Relaxed structures from a DFT study of interstitial F at the 90° Shockley partial in Ge (Fd-3m)

They can include metastable forms and reference structures, such as a clean host or a free molecule. Learned potentials proposed many of the starting structures, and made any amorphous part.

The defect in the dipole's cell (FGe576, charge +1), relaxed in r2SCAN:
577
Lattice="19.6666 -19.7399 -0.006 21.9507 19.7399 -0.0039 0 0 16.0607" pbc="T T T"
Ge 24.105 -13.56 0.039
Ge 17.192 -13.546 0.046
Ge 19.504 -12.73 0.037
Ge 26.372 -12.693 0.027
Ge 12.459 -10.27 0.032
Ge 14.799 -9.44 -0.003
Ge 10.131 -6.037 0.049
Ge 32.11 3.51 0.031
Ge 32.093 6.046 0.025
Ge 34.418 6.967 0.044
Ge 27.416 9.458 -0.004
Ge 29.754 10.293 0.029
Ge 15.834 12.703 0.035
Ge 22.712 12.745 0.038
Ge 18.104 13.565 0.041
Ge 25.024 13.567 0.048
Ge 21.94 -16.854 0.099
Ge 17.3 -16.007 0.087
Ge 7.8 -6.942 0.054
Ge 10.119 -3.515 0.071
Ge 33.138 -3.055 0.117
Ge 5.275 -2.868 0.114
Ge 36.937 2.908 0.097
Ge 9.041 3.029 0.115
Ge 4.542 3.728 0.1
Ge 18.007 16.018 0.1
Ge 24.92 16.029 0.093
Ge 20.274 16.868 0.102
Ge 39.627 -0.41 0.189
Ge 2.587 0.425 0.2
Ge 4.941 -0.408 0.267
Ge 37.274 0.45 0.272
Ge 9.487 0.651 0.548
Ge 32.547 -0.856 1.039
Ge 11.863 0.668 1.491
Ge 30.168 -0.72 1.632
Ge 16.447 -0.413 1.763
Ge 23.398 -0.407 1.827
Ge 18.807 0.416 1.826
Ge 25.761 0.421 1.773
Ge 29.773 -10.229 1.937
Ge 32.079 -7.096 1.936
Ge 25.206 -7.011 1.944
Ge 20.663 -6.161 1.942
Ge 27.501 -6.223 1.923
Ge 27.526 -3.796 1.893
Ge 20.771 -3.699 1.9
Ge 13.728 -3.626 1.898
Ge 29.823 -3.112 1.889
Ge 16.131 -2.861 1.891
Ge 23.105 -2.859 1.891
Ge 19.1 2.867 1.887
Ge 26.078 2.87 1.89
Ge 12.308 3.049 1.862
Ge 28.484 3.637 1.894
Ge 21.433 3.71 1.899
Ge 14.621 3.754 1.876
Ge 14.679 6.193 1.918
Ge 21.544 6.171 1.941
Ge 16.979 6.999 1.94
Ge 10.121 7.097 1.936
Ge 12.43 10.23 1.943
Ge 16 -12.738 2.049
Ge 22.955 -12.736 2.04
Ge 15.973 -10.265 2.009
Ge 22.91 -10.284 1.994
Ge 18.303 -9.451 1.995
Ge 11.29 -9.417 2.041
Ge 25.198 -9.45 1.982
Ge 18.333 -6.985 1.952
Ge 11.303 -6.907 2.044
Ge 34.352 -6.258 2.046
Ge 13.663 -6.111 1.958
Ge 28.551 6.123 1.953
Ge 7.85 6.254 2.047
Ge 30.912 6.914 2.026
Ge 23.874 6.998 1.951
Ge 17 9.444 1.982
Ge 30.924 9.429 2.033
Ge 23.908 9.463 1.995
Ge 19.291 10.284 1.994
Ge 26.238 10.281 2.008
Ge 19.254 12.74 2.043
Ge 26.213 12.754 2.049
Ge 18.484 -16.844 2.105
Ge 20.775 -16.017 2.097
Ge 13.673 -13.574 2.064
Ge 20.663 -13.562 2.051
Ge 6.587 -6.144 2.067
Ge 34.295 -3.825 2.118
Ge 6.507 -3.669 2.107
Ge 36.517 -2.89 2.109
Ge 8.825 -2.766 2.118
Ge 33.383 2.795 2.1
Ge 5.689 2.896 2.118
Ge 35.708 3.69 2.098
Ge 7.911 3.824 2.111
Ge 21.546 13.571 2.051
Ge 21.439 16.028 2.102
Ge 23.729 16.858 2.109
Ge 1.472 -0.418 2.199
Ge 40.741 0.433 2.191
Ge 36.176 -0.438 2.298
Ge 6.05 0.445 2.298
Ge 8.43 -0.324 2.485
Ge 33.829 0.391 2.618
Ge 12.929 -0.31 3.573
Ge 29.199 0.323 3.665
Ge 15.328 0.426 3.745
Ge 19.925 -0.418 3.84
Ge 26.826 -0.426 3.782
Ge 22.279 0.428 3.842
Ge 28.626 -9.453 3.949
Ge 28.622 -7.037 3.934
Ge 30.939 -6.338 3.937
Ge 24.106 -6.154 3.947
Ge 30.931 -3.939 3.911
Ge 17.28 -3.696 3.905
Ge 24.198 -3.695 3.909
Ge 19.64 -2.872 3.904
Ge 26.511 -2.876 3.892
Ge 12.558 -2.759 3.897
Ge 29.637 2.772 3.901
Ge 15.671 2.872 3.875
Ge 22.566 2.883 3.902
Ge 17.989 3.697 3.898
Ge 24.927 3.708 3.904
Ge 11.259 3.931 3.895
Ge 18.093 6.156 3.941
Ge 11.263 6.332 3.931
Ge 13.578 7.032 3.93
Ge 26.372 -12.693 4.044
Ge 12.455 -10.276 4.047
Ge 19.462 -10.273 4.009
Ge 26.336 -10.261 3.994
Ge 14.795 -9.444 4.012
Ge 21.772 -9.448 3.997
Ge 14.824 -6.96 3.97
Ge 21.797 -6.989 3.957
Ge 17.178 -6.162 3.954
Ge 25.031 6.174 3.952
Ge 20.403 6.995 3.953
Ge 27.385 6.973 3.966
Ge 13.578 9.451 3.951
Ge 20.435 9.455 3.996
Ge 27.415 9.458 4.01
Ge 15.868 10.261 3.996
Ge 22.745 10.283 4.007
Ge 29.755 10.29 4.04
Ge 21.939 -16.855 4.113
Ge 17.296 -16.014 4.104
Ge 17.188 -13.553 4.062
Ge 24.106 -13.56 4.054
Ge 19.5 -12.734 4.051
Ge 7.8 -6.944 4.067
Ge 10.131 -6.037 4.063
Ge 10.119 -3.515 4.086
Ge 33.151 -3.025 4.134
Ge 5.275 -2.867 4.128
Ge 36.941 2.884 4.117
Ge 9.041 3.028 4.13
Ge 32.082 3.527 4.074
Ge 4.542 3.728 4.115
Ge 32.076 6.052 4.054
Ge 34.408 6.959 4.062
Ge 15.838 12.695 4.051
Ge 22.712 12.745 4.052
Ge 18.104 13.566 4.056
Ge 25.024 13.568 4.062
Ge 18.003 16.019 4.112
Ge 24.92 16.029 4.107
Ge 20.273 16.865 4.116
Ge 39.635 -0.413 4.207
Ge 2.585 0.424 4.213
Ge 4.94 -0.408 4.281
Ge 37.285 0.425 4.277
Ge 32.716 -0.649 4.624
Ge 9.488 0.651 4.563
Ge 30.331 -0.662 5.548
Ge 11.864 0.668 5.506
Ge 16.447 -0.412 5.778
Ge 18.808 0.416 5.842
Ge 25.728 0.426 5.805
Ge 27.523 -6.191 5.936
Ge 27.575 -3.753 5.901
Ge 20.765 -3.701 5.919
Ge 13.728 -3.626 5.913
Ge 29.887 -3.046 5.891
Ge 16.131 -2.861 5.907
Ge 23.094 -2.859 5.912
Ge 23.378 -0.406 5.854
Ge 19.1 2.868 5.903
Ge 26.068 2.874 5.91
Ge 12.308 3.048 5.877
Ge 28.471 3.644 5.916
Ge 21.433 3.71 5.914
Ge 14.621 3.753 5.891
Ge 14.68 6.192 5.933
Ge 15.972 -10.267 6.024
Ge 22.916 -10.276 6.009
Ge 29.775 -10.231 5.952
Ge 18.301 -9.451 6.011
Ge 25.207 -9.437 5.997
Ge 32.086 -7.101 5.952
Ge 18.331 -6.987 5.968
Ge 25.223 -6.992 5.957
Ge 20.659 -6.162 5.959
Ge 13.662 -6.11 5.973
Ge 28.543 6.128 5.972
Ge 21.544 6.171 5.956
Ge 30.902 6.927 6.048
Ge 16.98 6.995 5.955
Ge 23.874 6.998 5.965
Ge 10.122 7.096 5.952
Ge 17.002 9.44 5.997
Ge 23.908 9.463 6.009
Ge 12.432 10.227 5.958
Ge 19.292 10.283 6.009
Ge 26.237 10.281 6.022
Ge 18.488 -16.845 6.119
Ge 20.778 -16.015 6.112
Ge 13.674 -13.579 6.077
Ge 20.666 -13.559 6.065
Ge 15.999 -12.739 6.062
Ge 22.959 -12.731 6.055
Ge 11.288 -9.416 6.055
Ge 11.303 -6.906 6.058
Ge 34.356 -6.254 6.056
Ge 6.586 -6.143 6.079
Ge 34.299 -3.822 6.121
Ge 6.507 -3.669 6.121
Ge 36.519 -2.886 6.122
Ge 8.825 -2.766 6.133
Ge 33.387 2.781 6.117
Ge 5.69 2.895 6.132
Ge 35.706 3.685 6.108
Ge 7.912 3.823 6.125
Ge 7.851 6.253 6.062
Ge 30.92 9.437 6.051
Ge 19.255 12.739 6.056
Ge 26.213 12.754 6.063
Ge 21.548 13.57 6.066
Ge 21.44 16.026 6.114
Ge 23.731 16.857 6.123
Ge 1.477 -0.418 6.216
Ge 40.749 0.432 6.206
Ge 36.168 -0.434 6.305
Ge 6.051 0.444 6.312
Ge 8.431 -0.324 6.499
Ge 33.794 0.346 6.52
Ge 12.929 -0.31 7.589
Ge 29.267 0.326 7.616
Ge 26.87 -0.417 7.773
Ge 15.328 0.427 7.762
Ge 28.628 -7.031 7.946
Ge 30.943 -6.332 7.945
Ge 30.946 -3.931 7.915
Ge 17.277 -3.696 7.922
Ge 24.212 -3.689 7.919
Ge 19.636 -2.871 7.922
Ge 26.529 -2.863 7.898
Ge 12.558 -2.758 7.912
Ge 19.92 -0.417 7.86
Ge 22.269 0.431 7.866
Ge 29.646 2.776 7.911
Ge 15.671 2.872 7.891
Ge 22.563 2.884 7.92
Ge 17.989 3.698 7.915
Ge 24.922 3.711 7.923
Ge 11.259 3.93 7.91
Ge 11.263 6.331 7.947
Ge 13.579 7.031 7.946
Ge 19.465 -10.271 8.023
Ge 26.339 -10.258 8.008
Ge 14.796 -9.442 8.027
Ge 21.775 -9.445 8.011
Ge 28.629 -9.449 7.961
Ge 14.824 -6.959 7.985
Ge 21.802 -6.985 7.97
Ge 17.177 -6.161 7.97
Ge 24.112 -6.148 7.959
Ge 18.093 6.157 7.959
Ge 25.028 6.177 7.97
Ge 20.404 6.994 7.969
Ge 27.38 6.978 7.984
Ge 13.581 9.448 7.966
Ge 20.435 9.454 8.012
Ge 27.413 9.462 8.026
Ge 15.871 10.259 8.01
Ge 22.746 10.282 8.024
Ge 21.944 -16.854 8.126
Ge 17.299 -16.012 8.116
Ge 17.191 -13.552 8.075
Ge 24.108 -13.558 8.068
Ge 19.502 -12.732 8.066
Ge 26.374 -12.691 8.058
Ge 12.457 -10.273 8.061
Ge 7.798 -6.937 8.082
Ge 10.13 -6.035 8.077
Ge 10.119 -3.513 8.101
Ge 33.164 -3.023 8.135
Ge 5.276 -2.869 8.143
Ge 36.945 2.884 8.125
Ge 9.04 3.028 8.145
Ge 32.086 3.539 8.076
Ge 4.545 3.73 8.129
Ge 32.078 6.062 8.065
Ge 34.411 6.963 8.073
Ge 29.75 10.301 8.055
Ge 15.841 12.691 8.059
Ge 22.713 12.744 8.068
Ge 18.106 13.566 8.07
Ge 25.024 13.566 8.078
Ge 18.008 16.019 8.121
Ge 24.921 16.027 8.122
Ge 20.277 16.865 8.129
Ge 39.638 -0.413 8.218
Ge 2.594 0.425 8.227
Ge 4.945 -0.409 8.296
Ge 37.287 0.425 8.28
Ge 32.71 -0.646 8.55
Ge 9.486 0.65 8.579
Ge 30.346 -0.658 9.537
Ge 11.862 0.667 9.522
Ge 16.446 -0.412 9.796
Ge 25.76 0.426 9.806
Ge 27.527 -6.186 9.948
Ge 20.772 -3.697 9.932
Ge 27.584 -3.746 9.91
Ge 13.727 -3.624 9.928
Ge 29.898 -3.042 9.895
Ge 16.13 -2.86 9.923
Ge 23.104 -2.855 9.922
Ge 23.399 -0.404 9.862
Ge 18.805 0.417 9.862
Ge 19.099 2.868 9.92
Ge 26.074 2.875 9.923
Ge 12.308 3.048 9.893
Ge 28.476 3.645 9.925
Ge 21.432 3.71 9.932
Ge 14.621 3.753 9.907
Ge 14.68 6.192 9.95
Ge 15.975 -10.262 10.038
Ge 22.919 -10.273 10.023
Ge 29.776 -10.229 9.966
Ge 18.304 -9.448 10.024
Ge 25.21 -9.433 10.011
Ge 32.088 -7.097 9.961
Ge 18.334 -6.983 9.982
Ge 25.227 -6.989 9.971
Ge 20.664 -6.159 9.972
Ge 13.662 -6.108 9.987
Ge 28.545 6.131 9.985
Ge 21.543 6.172 9.973
Ge 16.979 6.999 9.973
Ge 23.873 6.998 9.984
Ge 10.122 7.098 9.966
Ge 16.999 9.445 10.016
Ge 23.908 9.463 10.027
Ge 12.433 10.229 9.971
Ge 19.292 10.282 10.025
Ge 26.237 10.281 10.041
Ge 18.496 -16.841 10.128
Ge 20.784 -16.012 10.125
Ge 13.678 -13.572 10.088
Ge 20.67 -13.556 10.078
Ge 16.004 -12.735 10.075
Ge 22.962 -12.728 10.069
Ge 11.289 -9.41 10.068
Ge 11.303 -6.903 10.072
Ge 34.361 -6.258 10.064
Ge 6.586 -6.143 10.098
Ge 34.312 -3.829 10.115
Ge 6.506 -3.669 10.138
Ge 36.528 -2.885 10.132
Ge 8.825 -2.766 10.149
Ge 33.392 2.794 10.109
Ge 5.69 2.896 10.148
Ge 35.713 3.693 10.113
Ge 7.912 3.824 10.141
Ge 7.851 6.255 10.077
Ge 30.899 6.945 10.051
Ge 30.918 9.449 10.061
Ge 19.255 12.737 10.07
Ge 26.213 12.754 10.08
Ge 21.548 13.569 10.082
Ge 21.441 16.026 10.128
Ge 23.732 16.857 10.138
Ge 1.485 -0.418 10.227
Ge 40.761 0.436 10.21
Ge 36.174 -0.432 10.308
Ge 6.05 0.445 10.329
Ge 33.795 0.348 10.446
Ge 8.43 -0.324 10.516
Ge 12.927 -0.31 11.605
Ge 29.289 0.327 11.624
Ge 26.885 -0.415 11.787
Ge 15.325 0.426 11.778
Ge 30.949 -3.933 11.921
Ge 17.281 -3.693 11.936
Ge 24.216 -3.686 11.932
Ge 19.64 -2.87 11.934
Ge 26.535 -2.861 11.909
Ge 12.557 -2.759 11.928
Ge 19.93 -0.416 11.874
Ge 22.286 0.429 11.878
Ge 29.654 2.782 11.923
Ge 15.67 2.871 11.906
Ge 22.567 2.883 11.935
Ge 17.988 3.698 11.931
Ge 24.928 3.707 11.939
Ge 11.259 3.931 11.925
Ge 19.468 -10.266 12.037
Ge 26.339 -10.257 12.023
Ge 14.8 -9.436 12.04
Ge 21.778 -9.442 12.025
Ge 28.629 -9.448 11.975
Ge 14.826 -6.954 11.999
Ge 21.805 -6.982 11.984
Ge 28.628 -7.03 11.958
Ge 30.944 -6.333 11.957
Ge 17.18 -6.158 11.984
Ge 24.116 -6.145 11.973
Ge 32.084 3.586 12.048
Ge 18.092 6.157 11.975
Ge 25.031 6.174 11.986
Ge 11.263 6.333 11.961
Ge 13.578 7.034 11.961
Ge 20.402 6.995 11.985
Ge 27.385 6.973 12.001
Ge 13.579 9.453 11.982
Ge 20.435 9.456 12.028
Ge 27.415 9.458 12.044
Ge 15.867 10.269 12.03
Ge 22.745 10.284 12.04
Ge 21.941 -16.853 12.144
Ge 17.314 -16.004 12.126
Ge 24.107 -13.558 12.084
Ge 17.198 -13.543 12.087
Ge 19.508 -12.727 12.079
Ge 26.374 -12.69 12.073
Ge 12.46 -10.263 12.073
Ge 7.799 -6.941 12.1
Ge 10.13 -6.037 12.094
Ge 10.118 -3.515 12.117
Ge 33.175 -3.036 12.124
Ge 36.961 2.903 12.129
Ge 4.543 3.73 12.145
Ge 32.077 6.095 12.065
Ge 34.418 6.977 12.082
Ge 29.753 10.295 12.074
Ge 15.834 12.707 12.082
Ge 22.712 12.745 12.084
Ge 18.106 13.562 12.085
Ge 25.024 13.568 12.094
Ge 18.011 16.014 12.129
Ge 24.92 16.029 12.139
Ge 20.279 16.866 12.144
Ge 5.275 -2.868 12.16
Ge 39.66 -0.41 12.222
Ge 2.587 0.425 12.246
Ge 9.041 3.029 12.16
Ge 4.941 -0.408 12.314
Ge 37.318 0.441 12.265
Ge 32.681 -0.668 12.459
Ge 9.486 0.651 12.594
Ge 11.862 0.668 13.537
Ge 30.349 -0.662 13.56
Ge 16.447 -0.413 13.809
Ge 25.776 0.42 13.826
Ge 20.773 -3.696 13.945
Ge 27.584 -3.747 13.923
Ge 13.728 -3.625 13.944
Ge 29.903 -3.047 13.904
Ge 16.131 -2.861 13.937
Ge 23.106 -2.856 13.935
Ge 23.409 -0.405 13.88
Ge 18.808 0.416 13.873
Ge 19.1 2.868 13.934
Ge 26.081 2.871 13.94
Ge 12.308 3.048 13.908
Ge 28.485 3.634 13.946
Ge 21.433 3.71 13.946
Ge 14.62 3.754 13.922
Ge 22.918 -10.274 14.039
Ge 29.775 -10.227 13.981
Ge 18.311 -9.44 14.039
Ge 25.209 -9.434 14.026
Ge 32.082 -7.09 13.981
Ge 18.338 -6.978 13.997
Ge 25.226 -6.989 13.985
Ge 20.667 -6.156 13.987
Ge 27.528 -6.188 13.962
Ge 13.663 -6.11 14.003
Ge 33.999 0.511 14.045
Ge 28.551 6.122 14.004
Ge 14.679 6.193 13.964
Ge 21.544 6.172 13.987
Ge 16.978 6.999 13.987
Ge 23.874 6.998 13.998
Ge 10.122 7.099 13.981
Ge 16.999 9.445 14.03
Ge 23.908 9.463 14.042
Ge 12.433 10.235 13.988
Ge 19.291 10.284 14.041
Ge 18.487 -16.84 14.149
Ge 20.778 -16.013 14.143
Ge 20.667 -13.557 14.095
Ge 13.698 -13.528 14.102
Ge 16.022 -12.713 14.089
Ge 22.96 -12.729 14.085
Ge 15.983 -10.247 14.053
Ge 11.291 -9.415 14.085
Ge 11.304 -6.906 14.089
Ge 34.35 -6.234 14.094
Ge 6.587 -6.144 14.113
Ge 34.298 -3.789 14.138
Ge 36.536 -2.9 14.146
Ge 33.431 2.922 14.057
Ge 35.759 3.753 14.118
Ge 7.851 6.255 14.092
Ge 30.908 6.928 14.077
Ge 30.922 9.438 14.083
Ge 26.237 10.281 14.055
Ge 19.254 12.74 14.088
Ge 26.213 12.754 14.095
Ge 21.546 13.571 14.098
Ge 21.439 16.028 14.146
Ge 6.506 -3.669 14.154
Ge 8.825 -2.766 14.164
Ge 1.474 -0.417 14.248
Ge 40.744 0.436 14.237
Ge 5.69 2.896 14.164
Ge 7.912 3.825 14.156
Ge 23.73 16.859 14.155
Ge 36.266 -0.443 14.313
Ge 6.051 0.445 14.345
Ge 8.43 -0.324 14.531
Ge 12.928 -0.31 15.619
F 32.743 0.318 15.592
Ge 29.311 0.308 15.657
Ge 26.897 -0.43 15.811
Ge 15.327 0.426 15.791
Ge 24.211 -3.691 15.945
Ge 19.641 -2.871 15.949
Ge 26.533 -2.875 15.927
Ge 12.558 -2.759 15.943
Ge 19.927 -0.417 15.886
Ge 22.28 0.429 15.888
Ge 29.665 2.763 15.942
Ge 15.671 2.872 15.921
Ge 22.567 2.883 15.949
Ge 17.988 3.698 15.945
Ge 11.259 3.932 15.941
Ge 26.335 -10.261 16.039
Ge 28.625 -9.453 15.991
Ge 21.776 -9.445 16.041
Ge 14.826 -6.957 16.016
Ge 21.802 -6.985 15.999
Ge 28.617 -7.037 15.977
Ge 30.931 -6.337 15.978
Ge 17.18 -6.16 16
Ge 24.113 -6.151 15.989
Ge 30.911 -3.936 15.953
Ge 17.281 -3.695 15.951
Ge 24.928 3.707 15.951
Ge 18.092 6.157 15.988
Ge 25.031 6.174 15.999
Ge 11.262 6.333 15.977
Ge 13.577 7.034 15.976
Ge 20.403 6.995 15.999
Ge 27.385 6.973 16.014
Ge 13.578 9.453 15.997
Ge 20.435 9.455 16.043
Ge 15.866 10.267 16.041
Ge 19.465 -10.269 16.053
Ge 22.745 10.283 16.054
